Relaxed structures from a DFT study of interstitial B at the coincidence interface of Al3Sc(111) with Si-terminated 3C-SiC(111)

They can include metastable forms and reference structures, such as a clean host or a free molecule. Learned potentials proposed many of the starting structures, and made any amorphous part.

A periodic cell (81 Al, 1 B and 27 Sc atoms), relaxed in r2SCAN:
109
Lattice="12.2598 0 0 0 12.2598 0 0 0 12.2598" pbc="T T T"
Al 6.13 2.047 0.007
Sc 4.095 4.093 0
Sc 8.166 4.094 0
Al 2.048 6.128 0.006
Al 10.212 6.131 0.006
Sc 4.095 8.164 0
Sc 8.166 8.166 -0.001
Al 6.13 10.211 0.007
B 0.001 -0.001 2.045
Al 6.13 -0.001 2.045
Al 10.185 0.001 2.046
Al 4.067 2.053 2.045
Al 8.194 2.054 2.045
Al 12.258 2.075 2.046
Al 2.054 4.065 2.045
Al 6.13 4.089 2.045
Al 10.206 4.066 2.045
Al 0.001 6.129 2.045
Al 4.091 6.128 2.046
Al 8.17 6.131 2.044
Al 2.055 8.193 2.044
Al 6.131 8.169 2.045
Al 10.207 8.194 2.045
Al 0.002 10.183 2.043
Al 4.067 10.205 2.044
Al 8.194 10.206 2.045
Al 2.076 12.258 2.044
Sc 4.091 -0.001 4.096
Sc 8.17 -0.001 4.096
Al 6.131 2.047 4.083
Al 2.065 2.063 4.131
Al 10.194 2.066 4.131
Sc 0 4.09 4.097
Sc 4.095 4.092 4.09
Sc 8.165 4.094 4.089
Al 2.049 6.128 4.083
Al 6.13 6.129 4.092
Al 10.213 6.13 4.083
Sc 0.001 8.169 4.097
Sc 4.095 8.165 4.089
Sc 8.166 8.166 4.089
Al 2.065 10.193 4.131
Al 6.131 10.211 4.082
Al 10.195 10.195 4.132
Sc -0.001 0 4.258
Al 6.131 -0.001 6.134
Al 4.097 2.05 6.136
Al 8.163 2.05 6.136
Al 2.049 4.096 6.135
Al 6.131 4.09 6.132
Al 10.209 4.097 6.136
Al 0 6.129 6.134
Al 4.092 6.13 6.133
Al 8.169 6.129 6.133
Al 2.051 8.162 6.135
Al 6.13 8.168 6.132
Al 10.211 8.162 6.135
Al 4.097 10.209 6.136
Al 8.164 10.209 6.136
Al 2.082 0 6.173
Al 10.179 -0.001 6.174
Al 0 2.08 6.173
Al 0 10.179 6.173
Sc 0.001 -0.001 8.175
Sc 4.108 0 8.174
Al 6.131 2.049 8.175
Al 2.054 2.052 8.175
Al 10.207 2.052 8.175
Sc 0 4.106 8.175
Sc 4.094 4.092 8.174
Sc 8.167 4.093 8.175
Al 2.051 6.129 8.175
Al 6.13 6.129 8.175
Al 10.21 6.129 8.175
Sc 0.001 8.153 8.174
Sc 4.094 8.166 8.174
Sc 8.167 8.166 8.175
Al 2.054 10.207 8.174
Al 6.13 10.21 8.175
Al 10.207 10.206 8.175
Sc 8.153 12.259 8.175
Al 2.082 -0.001 10.175
Al 6.13 0 10.216
Al 10.179 -0.001 10.177
Al 4.097 2.05 10.213
Al 8.163 2.05 10.214
Al 0.001 2.08 10.176
Al 2.05 4.097 10.214
Al 6.13 4.09 10.217
Al 10.21 4.097 10.214
Al 0.001 6.13 10.215
Al 4.092 6.13 10.216
Al 8.169 6.129 10.216
Al 2.052 8.161 10.214
Al 6.13 8.168 10.217
Al 10.211 8.163 10.214
Al 0.001 10.178 10.176
Al 4.098 10.209 10.213
Al 8.164 10.209 10.213
Sc 0.002 -0.001 12.091
Al 2.065 2.064 12.218
Al 10.195 2.065 12.218
Al 2.066 10.193 12.218
Al 10.196 10.195 12.218
Sc 4.091 -0.001 12.253
Sc 8.17 0 12.253
Sc 0 4.09 12.253
Al 6.13 6.129 12.258
Sc 0.001 8.169 12.252

A periodic cell (81 Al, 1 B and 27 Sc atoms), relaxed in r2SCAN:
109
Lattice="12.2598 0 0 0 12.2598 0 0 0 12.2598" pbc="T T T"
Sc 0.1 0.112 0.037
Sc 3.966 0.111 0.035
Sc 0.1 3.981 0.038
Sc 3.968 3.981 0.036
Al 6.096 6.108 0.05
Sc 8.163 8.176 0.045
Al 6.095 10.245 0.049
Sc 8.163 0.01 0.051
Al 6.113 2.046 0.054
Al 10.214 2.046 0.057
Sc 8.164 4.083 0.051
Al 2.033 6.125 0.054
Al 10.231 6.108 0.05
Sc 4.07 8.176 0.051
Sc 12.255 8.176 0.051
Al 2.033 10.227 0.055
Al 10.231 10.245 0.051
B 2.031 2.042 1.145
Al 6.092 0.011 2.08
Al 10.234 0.011 2.081
Al 8.164 2.046 2.084
Al 6.093 4.081 2.08
Al 10.235 4.081 2.081
Al 4.072 6.104 2.08
Al 8.163 6.128 2.076
Al 12.256 6.105 2.081
Al 2.034 8.176 2.084
Al 6.116 8.177 2.076
Al 10.211 8.176 2.077
Al 4.07 10.248 2.08
Al 8.164 10.224 2.076
Al 12.256 10.248 2.081
Al 2.034 0.056 2.192
Al 0.043 2.046 2.192
Al 4.023 2.045 2.191
Al 2.033 4.036 2.189
Sc 8.163 0.003 4.115
Sc 8.164 4.09 4.115
Al 6.128 6.14 4.119
Al 10.2 6.14 4.12
Sc 4.078 8.177 4.115
Sc 8.164 8.177 4.108
Sc 12.25 8.177 4.115
Al 6.128 10.212 4.12
Al 10.199 10.213 4.12
Al 2.032 2.045 4.197
Al 6.122 2.046 4.153
Al 10.205 2.046 4.154
Sc 4.095 4.107 4.178
Sc 12.232 4.107 4.178
Al 2.034 6.135 4.153
Al 2.033 10.217 4.154
Sc 4.095 12.244 4.179
Sc 12.232 12.244 4.18
Al 2.033 0.001 6.186
Al 4.081 2.046 6.186
Al 8.163 2.046 6.161
Al 12.246 2.046 6.186
Al 2.034 4.091 6.186
Al 6.141 4.105 6.171
Al 10.187 4.104 6.171
Al 8.164 6.14 6.167
Al 4.093 6.152 6.171
Al 12.233 6.152 6.171
Al 2.033 8.177 6.161
Al 6.129 8.176 6.166
Al 10.198 8.176 6.167
Al 4.093 10.201 6.172
Al 8.163 10.212 6.167
Al 12.234 10.2 6.173
Al 6.14 12.248 6.171
Al 10.186 12.247 6.172
Al 2.034 2.047 8.232
Al 6.152 2.046 8.17
Al 10.174 2.047 8.168
Sc 4.103 4.116 8.176
Sc 8.163 4.098 8.22
Sc 12.223 4.116 8.177
Al 6.13 6.142 8.218
Al 10.197 6.142 8.218
Al 2.033 6.164 8.169
Sc 4.085 8.176 8.219
Sc 8.163 8.176 8.233
Sc 12.241 8.176 8.22
Al 2.033 10.188 8.169
Al 6.129 10.21 8.218
Al 10.197 10.21 8.217
Sc 4.103 12.237 8.178
Sc 12.222 12.237 8.178
Sc 8.163 12.254 8.22
Al 4.261 2.047 10.141
Al 12.064 2.046 10.141
Al 2.033 4.274 10.141
Al 2.033 12.08 10.141
Al 8.163 2.046 10.26
Al 6.122 4.105 10.263
Al 10.204 4.106 10.264
Al 4.093 6.135 10.263
Al 8.162 6.133 10.273
Al 12.234 6.134 10.264
Al 2.033 8.175 10.26
Al 6.12 8.176 10.273
Al 10.206 8.176 10.274
Al 4.093 10.217 10.264
Al 8.162 10.219 10.273
Al 12.233 10.218 10.264
Al 6.121 12.247 10.264
Al 10.204 12.247 10.264
Al 2.034 2.05 11.385

A periodic cell (81 Al and 27 Sc atoms), relaxed in r2SCAN:
108
Lattice="12.2598 0 0 0 12.2598 0 0 0 12.2598" pbc="T T T"
Sc 4.077 0.003 0.035
Sc 8.163 0.003 0.034
Sc 12.25 0.003 0.034
Al 2.033 2.047 0.036
Al 6.12 2.046 0.034
Al 10.207 2.046 0.034
Sc 4.077 4.09 0.034
Sc 8.163 4.09 0.034
Sc 12.25 4.09 0.034
Al 2.033 6.133 0.034
Al 6.12 6.133 0.034
Al 10.207 6.133 0.034
Sc 4.077 8.176 0.034
Sc 8.163 8.176 0.034
Sc 12.25 8.176 0.034
Al 2.033 10.219 0.034
Al 6.12 10.219 0.034
Al 10.207 10.219 0.034
Al 2.033 0.003 2.078
Al 6.12 0.003 2.077
Al 10.206 0.003 2.077
Al 4.077 2.046 2.078
Al 8.163 2.046 2.077
Al 12.25 2.046 2.078
Al 2.033 4.09 2.077
Al 6.12 4.09 2.077
Al 10.206 4.09 2.077
Al 4.077 6.133 2.077
Al 8.163 6.133 2.077
Al 12.25 6.133 2.077
Al 2.033 8.176 2.077
Al 6.12 8.176 2.077
Al 10.207 8.176 2.077
Al 4.077 10.219 2.077
Al 8.163 10.22 2.077
Al 12.25 10.219 2.077
Sc 4.077 0.003 4.121
Sc 8.163 0.003 4.121
Sc 12.25 0.003 4.121
Al 2.033 2.046 4.122
Al 6.12 2.046 4.121
Al 10.207 2.046 4.121
Sc 4.077 4.09 4.121
Sc 8.163 4.09 4.121
Sc 12.25 4.09 4.121
Al 2.033 6.133 4.121
Al 6.12 6.133 4.121
Al 10.207 6.133 4.121
Sc 4.077 8.176 4.121
Sc 8.163 8.176 4.121
Sc 12.25 8.176 4.121
Al 2.033 10.22 4.121
Al 6.12 10.22 4.121
Al 10.207 10.22 4.121
Al 2.033 0.003 6.164
Al 6.12 0.003 6.164
Al 10.207 0.003 6.164
Al 4.077 2.046 6.164
Al 8.163 2.046 6.164
Al 12.25 2.046 6.164
Al 2.033 4.09 6.164
Al 6.12 4.09 6.164
Al 10.207 4.09 6.164
Al 4.077 6.133 6.164
Al 8.163 6.133 6.164
Al 12.25 6.133 6.164
Al 2.033 8.176 6.164
Al 6.12 8.176 6.164
Al 10.207 8.176 6.164
Al 4.077 10.22 6.164
Al 8.163 10.22 6.164
Al 12.25 10.22 6.164
Sc 4.077 0.003 8.208
Sc 8.163 0.003 8.207
Sc 12.25 0.003 8.208
Al 2.033 2.046 8.208
Al 6.12 2.046 8.207
Al 10.207 2.046 8.207
Sc 4.077 4.09 8.207
Sc 8.163 4.089 8.207
Sc 12.25 4.09 8.207
Al 2.033 6.133 8.207
Al 6.12 6.133 8.207
Al 10.207 6.133 8.207
Sc 4.077 8.176 8.207
Sc 8.163 8.176 8.207
Sc 12.25 8.176 8.207
Al 2.033 10.22 8.207
Al 6.12 10.22 8.207
Al 10.207 10.22 8.207
Al 2.034 0.004 10.251
Al 6.12 0.003 10.251
Al 10.207 0.003 10.251
Al 4.076 2.046 10.251
Al 8.163 2.046 10.251
Al 12.251 2.046 10.251
Al 2.033 4.09 10.251
Al 6.12 4.09 10.251
Al 10.207 4.089 10.251
Al 4.077 6.133 10.251
Al 8.163 6.133 10.251
Al 12.25 6.133 10.251
Al 2.033 8.176 10.251
Al 6.12 8.176 10.251
Al 10.207 8.176 10.251
Al 4.077 10.219 10.251
Al 8.163 10.22 10.251
Al 12.25 10.22 10.251

A periodic cell (72 Al, 1 B, 52 C, 24 Sc and 52 Si atoms), relaxed in r2SCAN with the first 42 atoms held:
201
Lattice="11.5584 0 0 -5.7792 10.0099 0 -5.7792 3.3366 24.418" pbc="T T T"
Si -1.353 5.386 20.948
Si -3.546 7.731 20.938
Si -0.467 8.432 20.938
Si -5.741 10.021 20.948
Si -2.613 10.748 20.938
Si 0.468 11.504 20.948
Si 0.934 3.042 20.951
Si 4.047 3.822 20.981
Si -4.425 4.646 20.951
Si 1.764 6.127 20.981
Si -6.657 6.952 20.981
Si 2.645 9.213 20.951
Si -7.988 12.307 20.989
C -3.136 5.917 21.523
C -0.034 6.62 21.521
C -5.331 8.262 21.521
C -2.209 8.97 21.458
C 0.899 9.693 21.523
C -4.389 11.3 21.523
C -1.26 12.028 21.521
C -0.912 3.6 21.637
C 2.263 4.311 21.634
C -6.189 5.163 21.634
C 3.079 7.427 21.634
C -7.508 10.533 21.637
C -9.764 12.778 21.637
Sc -5.177 3.928 23.545
Al -2.055 3.921 23.535
Sc 0.688 4.052 23.545
Al -0.542 6.639 23.52
Al -5.061 8.692 23.52
Sc -7.916 8.92 23.545
Al -6.658 11.362 23.535
Al -9.471 11.628 23.535
Al -1.023 11.58 23.52
Al 3.391 4.073 23.639
Al -6.547 6.259 23.639
Al -3.393 6.317 23.55
Al 2.309 6.569 23.639
Al 0.681 9.271 23.55
Al -3.914 11.323 23.55
Sc -2.209 8.97 23.655
Al -5.12 8.936 1.44
Al -0.733 1.376 1.516
Al 2.157 1.371 1.454
Al 5.053 1.44 1.457
Al 7.863 1.424 1.524
Sc 0.739 3.843 1.468
Al 3.635 3.918 1.511
Al -2.168 3.961 1.522
Sc 6.52 4 1.465
Al -0.747 6.395 1.451
Al 2.111 6.38 1.523
Al -3.606 6.462 1.459
Al 4.997 6.466 1.52
Sc -2.198 8.926 1.489
Al 0.638 8.935 1.461
Sc 3.486 8.93 1.459
Al 0.711 2.201 3.844
Sc 3.602 2.205 3.819
Sc 9.375 2.211 3.818
Al 7.939 4.727 3.846
Al -2.185 7.209 3.847
Sc 0.685 7.206 3.829
Sc 6.485 7.233 3.813
Al -3.638 9.721 3.833
Al -0.732 9.723 3.841
Al 2.123 9.72 3.839
Al 5.025 9.715 3.836
Al 6.484 2.227 3.858
Al -0.732 4.703 3.864
Al 2.155 4.707 3.866
Al 5.037 4.729 3.86
Al 3.574 7.214 3.862
Al -0.725 3.015 6.21
Al 2.148 3.015 6.222
Al 5.039 2.997 6.215
Al 7.937 3 6.184
Sc -2.191 5.518 6.239
Al 6.481 5.499 6.203
Al -3.627 8.002 6.203
Al -0.725 7.994 6.212
Al 2.148 7.994 6.215
Al 5.051 8.003 6.208
Sc -5.049 10.496 6.192
Al -2.167 10.504 6.185
Sc 0.708 10.493 6.241
Al 3.602 10.498 6.166
Al 0.704 5.494 6.255
Sc 3.596 5.509 6.259
Al -0.724 1.297 8.465
Al 2.239 1.308 8.518
Al 7.965 1.278 8.541
Al -2.197 3.821 8.536
Sc -2.158 8.796 8.534
Al 5.065 1.283 8.613
Al 3.609 3.808 8.616
Sc 6.487 3.766 8.555
Al -3.642 6.297 8.618
Al -0.745 6.314 8.634
Al 2.14 6.319 8.627
Al 5.059 6.307 8.601
Al -5.038 8.83 8.591
Al 0.73 8.781 8.635
Sc 3.637 8.796 8.556
Sc 0.697 3.805 8.736
Al 0.739 1.707 10.668
Sc -2.076 2.126 10.759
Al 6.565 2.007 10.945
Al 5.042 4.603 10.919
Al -2.27 7.157 10.949
Al -3.544 9.615 10.928
Al -0.679 9.588 10.948
Sc 3.616 2.139 10.968
Al -3.729 4.538 10.999
Al -1.046 4.75 10.988
Al 2.366 4.798 10.969
Sc -5.086 7.137 10.962
Sc 0.662 7.083 11.046
Al 3.661 7.138 10.979
Al -6.469 9.606 10.955
Al 2.248 9.589 10.981
B 0.714 3.588 11.452
Si -2.235 2.366 13.434
Si 0.837 3.197 13.412
Si 3.997 3.897 13.444
Si 4.877 6.971 13.44
Si -3.522 7.714 13.426
Si -0.444 8.582 13.42
Si -5.849 10.042 13.44
Si -2.738 10.776 13.411
Si 0.453 11.629 13.445
Si -4.417 4.671 13.456
Si -1.33 5.428 13.475
Si 1.847 6.205 13.464
Si 2.649 9.313 13.462
C 4.414 2.081 14.005
C 0.024 6.744 13.995
C -5.325 8.24 14.034
C -4.5 11.349 14.008
C 7.547 2.884 14.107
C -0.898 3.656 14.124
C 2.235 4.412 14.082
C 5.335 5.171 14.056
C -3.09 5.946 14.091
C 3.126 7.502 14.086
C -2.231 9.017 14.053
C 0.876 9.832 14.077
C -7.58 10.557 14.117
Si 0.02 6.719 15.938
Si -5.325 8.229 15.949
Si -2.224 9.01 15.947
Si -4.469 11.329 15.928
Si -1.354 12.085 15.938
Si -4.003 2.853 15.975
Si -0.897 3.632 15.981
Si 2.23 4.402 15.968
Si 5.332 5.152 15.963
Si -3.1 5.924 15.975
Si 3.131 7.478 15.975
Si 0.892 9.799 15.963
Si -7.557 10.553 15.98
C 2.657 2.594 16.549
C -1.765 7.213 16.545
C -4.003 9.526 16.534
C -0.893 10.294 16.545
C 5.763 3.35 16.562
C -2.673 4.13 16.589
C 0.452 4.922 16.564
C 3.564 5.674 16.58
C -4.889 6.429 16.562
C 1.349 7.99 16.558
C -7.093 8.747 16.577
C 2.228 11.063 16.582
C -6.226 11.841 16.576
Si -1.773 7.198 18.443
Si -3.991 9.516 18.436
Si -0.881 10.271 18.443
Si 2.675 2.576 18.453
Si 5.777 3.329 18.459
Si -2.666 4.11 18.469
Si 0.443 4.902 18.46
Si 3.567 5.657 18.474
Si -4.888 6.427 18.459
Si 1.342 7.964 18.458
Si -7.087 8.74 18.465
Si 2.237 11.047 18.465
Si -6.218 11.824 18.462
C -3.559 7.708 19.03
C -0.43 8.467 19.035
C -2.654 10.796 19.034
C 0.889 3.107 19.064
C 4.011 3.858 19.081
C -4.452 4.607 19.067
C -1.344 5.39 19.055
C 1.79 6.163 19.082
C -6.664 6.938 19.085
C 2.698 9.245 19.066
C -5.765 10.038 19.055
C 0.467 11.542 19.054
C -7.993 12.326 19.091

A periodic cell (72 Al, 1 B, 52 C, 24 Sc and 52 Si atoms), relaxed in r2SCAN with the first 42 atoms held:
201
Lattice="11.5584 0 0 -5.7792 10.0099 0 -5.7792 3.3366 24.418" pbc="T T T"
Si -1.353 5.386 20.948
Si -3.546 7.731 20.938
Si -0.467 8.432 20.938
Si -5.741 10.021 20.948
Si -2.613 10.748 20.938
Si 0.468 11.504 20.948
Si 0.934 3.042 20.951
Si 4.047 3.822 20.981
Si -4.425 4.646 20.951
Si 1.764 6.127 20.981
Si -6.657 6.952 20.981
Si 2.645 9.213 20.951
Si -7.988 12.307 20.989
C -3.136 5.917 21.523
C -0.034 6.62 21.521
C -5.331 8.262 21.521
C -2.209 8.97 21.458
C 0.899 9.693 21.523
C -4.389 11.3 21.523
C -1.26 12.028 21.521
C -0.912 3.6 21.637
C 2.263 4.311 21.634
C -6.189 5.163 21.634
C 3.079 7.427 21.634
C -7.508 10.533 21.637
C -9.764 12.778 21.637
Sc -5.177 3.928 23.545
Al -2.055 3.921 23.535
Sc 0.688 4.052 23.545
Al -0.542 6.639 23.52
Al -5.061 8.692 23.52
Sc -7.916 8.92 23.545
Al -6.658 11.362 23.535
Al -9.471 11.628 23.535
Al -1.023 11.58 23.52
Al 3.391 4.073 23.639
Al -6.547 6.259 23.639
Al -3.393 6.317 23.55
Al 2.309 6.569 23.639
Al 0.681 9.271 23.55
Al -3.914 11.323 23.55
Sc -2.209 8.97 23.655
Al -0.75 1.415 1.523
Al 2.139 1.412 1.461
Al 5.033 1.482 1.452
Al 7.849 1.465 1.522
Sc 0.719 3.881 1.466
Al -2.185 4.005 1.524
Al 3.614 3.963 1.522
Sc 6.502 4.043 1.467
Al -0.765 6.435 1.454
Al 2.093 6.421 1.521
Al -3.626 6.506 1.462
Al 4.983 6.51 1.522
Al -5.136 8.978 1.452
Sc -2.215 8.968 1.496
Al 0.621 8.976 1.462
Sc 3.471 8.97 1.462
Sc 3.567 2.281 3.826
Sc 9.337 2.292 3.818
Al 7.901 4.812 3.848
Sc 0.654 7.292 3.827
Sc 6.451 7.314 3.828
Al 2.096 9.798 3.848
Al 0.677 2.277 3.851
Al 6.449 2.304 3.86
Al -0.768 4.788 3.861
Al 2.124 4.785 3.867
Al 5.004 4.811 3.867
Al -2.222 7.293 3.856
Al 3.543 7.293 3.865
Al -3.672 9.803 3.857
Al -0.772 9.802 3.856
Al 4.989 9.795 3.86
Al -0.786 3.135 6.186
Al 2.11 3.131 6.218
Al 4.988 3.113 6.221
Al 7.877 3.118 6.182
Sc -2.248 5.645 6.244
Al 0.656 5.632 6.226
Al 6.429 5.628 6.215
Al -3.677 8.138 6.227
Al -0.785 8.121 6.221
Al 2.116 8.115 6.213
Al 5.005 8.129 6.222
Sc -5.098 10.639 6.248
Al -2.225 10.637 6.224
Sc 0.657 10.606 6.243
Al 3.558 10.623 6.179
Sc 3.552 5.625 6.273
Al 7.875 1.401 8.511
Al -0.766 1.47 8.521
Al -2.275 3.98 8.509
Al 4.981 1.43 8.591
Al 2.112 1.489 8.649
Al 3.54 3.94 8.636
Sc 6.415 3.904 8.574
Sc 0.613 3.989 8.582
Al -3.728 6.472 8.627
Al -0.818 6.464 8.618
Al 2.099 6.454 8.628
Al 5.006 6.455 8.636
Al 0.678 8.906 8.631
Al -5.104 8.986 8.628
Sc -2.23 8.97 8.587
Sc 3.603 8.959 8.567
Sc -2.289 2.3 10.691
Al 6.504 2.095 10.935
Al -0.959 4.803 10.927
Sc 3.654 2.266 11.037
Al 0.591 2.428 11.034
Al -3.799 4.696 11.027
Al 2.108 4.824 10.958
Al 4.953 4.764 10.957
Sc 0.599 7.192 11.021
Al 3.575 7.239 10.961
Al -2.345 7.278 10.953
Sc -5.162 7.374 11.035
Al -0.7 9.698 10.957
Al 2.238 9.678 10.976
Al -6.505 9.937 10.956
Al -3.637 9.903 10.961
B 7.95 2.782 12.596
Si -1.733 2.177 13.228
Si 4.008 3.878 13.429
Si -1.257 5.343 13.418
Si 1.823 6.148 13.428
Si 4.857 6.933 13.428
Si -3.453 7.641 13.417
Si -0.431 8.536 13.411
Si 2.659 9.28 13.427
Si -5.746 9.916 13.435
Si -2.734 10.705 13.42
Si 0.98 3.039 13.455
Si -4.48 4.71 13.48
Si 0.348 11.576 13.457
C 4.365 2.04 14.01
C 0.036 6.693 14.003
C -5.276 8.143 14.018
C 7.369 2.896 14.081
C -0.775 3.574 14.102
C 2.263 4.366 14.076
C 5.307 5.164 14.075
C -3.041 5.863 14.074
C 3.112 7.465 14.066
C -2.201 8.963 14.065
C 0.889 9.812 14.071
C -7.491 10.475 14.091
C -4.45 11.232 14.086
Si -3.977 2.814 15.938
Si 0.03 6.683 15.933
Si -5.299 8.173 15.944
Si -1.35 12.053 15.943
Si -0.854 3.576 15.973
Si 2.241 4.365 15.97
Si 5.339 5.122 15.971
Si -3.069 5.876 15.963
Si 3.132 7.443 15.961
Si -2.203 8.968 15.955
Si 0.906 9.77 15.958
Si -7.521 10.513 15.967
Si -4.44 11.264 15.97
C 5.785 3.316 16.547
C -1.75 7.174 16.545
C -0.88 10.264 16.545
C 2.669 2.561 16.56
C -2.643 4.08 16.56
C 0.465 4.885 16.559
C 3.57 5.644 16.578
C -4.865 6.385 16.558
C 1.357 7.962 16.552
C -7.076 8.708 16.557
C -3.983 9.47 16.551
C 2.254 11.033 16.555
C -6.202 11.797 16.581
Si -1.765 7.174 18.444
Si -3.98 9.485 18.447
Si -0.872 10.252 18.443
Si 2.685 2.557 18.46
Si 5.791 3.307 18.452
Si -2.653 4.083 18.457
Si 0.451 4.881 18.458
Si 3.572 5.639 18.473
Si -4.874 6.402 18.458
Si 1.349 7.946 18.454
Si -7.078 8.717 18.457
Si 2.249 11.029 18.454
Si -6.209 11.8 18.467
C -1.338 5.369 19.049
C -3.549 7.685 19.033
C -0.424 8.45 19.032
C -2.647 10.777 19.033
C 0.478 11.524 19.048
C 0.895 3.089 19.064
C 4.021 3.842 19.076
C -4.439 4.586 19.059
C 1.795 6.146 19.079
C -6.655 6.919 19.079
C 2.706 9.23 19.058
C -5.758 10.017 19.053
C -7.985 12.307 19.087

A periodic cell (72 Al, 1 B, 52 C, 24 Sc and 52 Si atoms), relaxed in r2SCAN with the first 42 atoms held:
201
Lattice="11.5584 0 0 -5.7792 10.0099 0 -5.7792 3.3366 24.418" pbc="T T T"
Si -1.353 5.386 20.948
Si -3.546 7.731 20.938
Si -0.467 8.432 20.938
Si -5.741 10.021 20.948
Si -2.613 10.748 20.938
Si 0.468 11.504 20.948
Si 0.934 3.042 20.951
Si 4.047 3.822 20.981
Si -4.425 4.646 20.951
Si 1.764 6.127 20.981
Si -6.657 6.952 20.981
Si 2.645 9.213 20.951
Si -7.988 12.307 20.989
C -3.136 5.917 21.523
C -0.034 6.62 21.521
C -5.331 8.262 21.521
C -2.209 8.97 21.458
C 0.899 9.693 21.523
C -4.389 11.3 21.523
C -1.26 12.028 21.521
C -0.912 3.6 21.637
C 2.263 4.311 21.634
C -6.189 5.163 21.634
C 3.079 7.427 21.634
C -7.508 10.533 21.637
C -9.764 12.778 21.637
Sc -5.177 3.928 23.545
Al -2.055 3.921 23.535
Sc 0.688 4.052 23.545
Al -0.542 6.639 23.52
Al -5.061 8.692 23.52
Sc -7.916 8.92 23.545
Al -6.658 11.362 23.535
Al -9.471 11.628 23.535
Al -1.023 11.58 23.52
Al 3.391 4.073 23.639
Al -6.547 6.259 23.639
Al -3.393 6.317 23.55
Al 2.309 6.569 23.639
Al 0.681 9.271 23.55
Al -3.914 11.323 23.55
Sc -2.209 8.97 23.655
Al 2.119 1.385 1.449
Al 5.011 1.454 1.448
Al -0.788 6.408 1.447
Al -5.159 8.947 1.433
Sc 3.443 8.939 1.445
Al -0.776 1.391 1.507
Al 7.823 1.438 1.512
Sc 0.697 3.856 1.46
Al 3.595 3.935 1.512
Al -2.206 3.977 1.518
Sc 6.484 4.015 1.463
Al 2.066 6.391 1.507
Al -3.647 6.477 1.452
Al 4.96 6.478 1.512
Sc -2.239 8.939 1.487
Al 0.594 8.952 1.45
Al 0.634 2.23 3.831
Sc 3.524 2.23 3.818
Sc 9.291 2.243 3.797
Al 6.403 2.252 3.849
Al 7.861 4.756 3.843
Al -2.266 7.235 3.844
Sc 0.6 7.234 3.806
Al 3.496 7.229 3.831
Sc 6.414 7.256 3.796
Al -3.709 9.749 3.833
Al -0.82 9.75 3.838
Al 2.038 9.749 3.812
Al 4.949 9.743 3.816
Al -0.814 4.732 3.856
Al 2.077 4.731 3.852
Al 4.964 4.752 3.859
Al 2.009 8.021 6.139
Al 4.952 8.043 6.139
Al 3.487 10.562 6.115
Al 4.932 3.046 6.219
Al 7.811 3.047 6.178
Al -0.854 3.054 6.174
Al 2.05 3.061 6.212
Al 0.58 5.533 6.223
Al 6.369 5.548 6.205
Sc -2.313 5.56 6.242
Sc 3.479 5.552 6.244
Al -0.871 8.042 6.205
Al -3.745 8.052 6.196
Sc 0.589 10.527 6.218
Sc -5.154 10.566 6.175
Al -2.281 10.562 6.211
Al -0.875 1.327 8.429
Sc 3.414 8.816 8.35
Al 7.805 1.316 8.504
Al -2.346 3.844 8.544
Al -5.227 8.876 8.484
Al 4.942 1.329 8.608
Al 2.079 1.406 8.61
Sc 0.533 3.848 8.585
Sc 6.338 3.823 8.581
Al 3.467 3.878 8.625
Al -0.912 6.337 8.642
Al 1.978 6.333 8.622
Al -3.797 6.361 8.647
Al 4.91 6.372 8.597
Al 0.556 8.789 8.609
Sc -2.332 8.873 8.569
Al -7.016 9.471 10.564
Sc -2.218 2.047 10.752
Al 6.49 2.033 10.929
Al 3.404 7.096 10.933
Al 1.998 9.541 10.947
Al 0.664 2.249 11.048
Sc 3.671 2.246 11.026
Al -3.84 4.603 10.995
Al -1.015 4.61 10.964
Al 2.016 4.681 10.986
Al 4.888 4.761 10.971
Al -2.438 7.199 10.966
Sc -5.243 7.416 10.989
Al -0.784 9.609 10.954
Al -3.608 9.875 10.952
Sc 0.448 7.038 11.106
B -5.544 10.228 11.622
Si -2.169 2.357 13.43
Si 4.063 3.9 13.448
Si -1.246 5.393 13.437
Si 1.869 6.172 13.436
Si 4.92 6.942 13.447
Si -3.461 7.682 13.43
Si -0.411 8.588 13.422
Si 2.712 9.306 13.437
Si 0.504 11.631 13.449
Si 0.956 3.071 13.48
Si -4.363 4.646 13.464
Si -5.724 10.066 13.523
Si -2.677 10.783 13.457
C 4.473 2.082 14.025
C 0.071 6.737 13.966
C -5.27 8.213 14.031
C 7.604 2.87 14.114
C -0.812 3.624 14.105
C 2.288 4.391 14.075
C 5.393 5.159 14.077
C -3.02 5.912 14.077
C 3.16 7.476 14.057
C -2.183 9.005 14.066
C 0.931 9.826 14.064
C -7.509 10.543 14.108
C -4.387 11.318 14.167
Si 0.055 6.709 15.925
Si -5.283 8.206 15.95
Si -3.96 2.84 15.979
Si -0.842 3.614 15.975
Si 2.269 4.39 15.974
Si 5.377 5.141 15.972
Si -3.052 5.905 15.964
Si 3.163 7.464 15.96
Si -2.186 8.997 15.957
Si 0.933 9.792 15.957
Si -7.518 10.543 15.973
Si -4.4 11.317 16.012
Si -1.309 12.084 15.953
C -1.726 7.199 16.543
C 1.381 7.98 16.547
C -0.855 10.285 16.547
C 2.709 2.598 16.588
C 5.806 3.343 16.573
C -2.626 4.114 16.583
C 0.489 4.914 16.559
C 3.6 5.666 16.577
C -4.844 6.414 16.565
C -7.06 8.732 16.566
C -3.962 9.499 16.564
C 2.266 11.052 16.584
C -6.187 11.83 16.591
Si -1.749 7.188 18.442
Si -0.858 10.265 18.444
Si 2.707 2.579 18.473
Si 5.803 3.324 18.465
Si -2.639 4.102 18.466
Si 0.465 4.898 18.458
Si 3.589 5.654 18.473
Si -4.86 6.418 18.461
Si 1.363 7.957 18.453
Si -7.067 8.732 18.46
Si -3.967 9.499 18.452
Si 2.259 11.039 18.466
Si -6.2 11.819 18.47
C -3.536 7.697 19.037
C -0.411 8.461 19.034
C -2.634 10.791 19.039
C 0.907 3.104 19.068
C 4.035 3.86 19.09
C -4.428 4.601 19.068
C -1.324 5.384 19.055
C 1.808 6.159 19.081
C -6.644 6.932 19.083
C 2.715 9.238 19.065
C -5.748 10.03 19.057
C 0.486 11.536 19.057
C -7.976 12.32 19.095
